We ran PBEsol on r2SCAN+rVV10 geometries on (La, N) co-substituted perovskite BaZrO$_{3}$ (1 La on Ba sites and 1 N on O sites per 8 formula units) (stress-free C2 cell, most stable ordering found, pseudocubic frame with a ≤ b ≤ c) (remark: not checked against measurements) and found that its average Born effective charge of Ba along the a axis is 2.72 e, its ⟨Z*$_{bb}$⟩ of Ba is 2.72 e, its ⟨Z*$_{cc}$⟩ of Ba is 2.79 e, its average Born effective charge of La along the a axis is 4.18 e, its ⟨Z*$_{bb}$⟩ of La is 4.18 e and its ⟨Z*$_{cc}$⟩ of La is 3.73 e.